First-principles data

With r²SCAN, we obtain for Ni2VGa in No. 139 a mean interband ε2 from 800 to 2500 nm of 36.